{"formula": "amorphous phase of GeSe2", "case": "one CH4 molecule, at one cell's bottleneck, in a ring of 10 Ge and 10 Se atoms, centred 2.56 Å from the nearest atom of the undisturbed glass, closest contact H to Se 2.61 Å", "xc": "r2SCAN+rVV10", "remark": "a learned potential made the glass", "length of the hop over the barrier [Å]": 6.2, "largest net move of an atom of the glass in the hop over the barrier [Å]": 0.3, "barrier of that single hop from its shallower side (at coarser settings) [eV]": 0.72, "barrier of that single hop from its deeper side (at coarser settings) [eV]": 0.72}